## Ca2Pt2Al [Immm]
LDA results
remark: doubtful: it includes the strain energy of another functional's geometry
ΔEf: -1.0 eV atom⁻¹

## MoPtCo [Cmmm]
SevenNet-l3i5 (machine-learned potential) results
ΔEf: -0.1 eV atom⁻¹